First-principles data

Q: What does HSE06 give for BaCaZn(110) surface (#123) (thickness t = 5.5 Å) (remark: doubtful: it includes the strain energy of another functional's geometry)?
A: The E_surf is 0.4 J/m2.

Task: estimate the PET-OMat-S (machine-learned potential) result for Zr3Fe2Ir(110) surface (#123) (thickness t = 4.5 Å).
Answer: E_surf 1.5 J/m2

Q: What does PBEsol give for beta-Ta2N(11-20) surface (thickness t = 7.9 Å)?
A: The E_surf is 3.5 J/m2.

Q: What does r2SCAN+SOC give for the (111) surface plane of ceria (CeO2) (#225) (thickness t = 6.2 Å)?
A: The E_surf is 0.9 J/m2.
In experiments on CeO2 (Fm-3m), the mean surface energy is 0.86 J/m² (surface enthalpy, hydrated surface, averaged over facets, calorimetry on nanoparticles).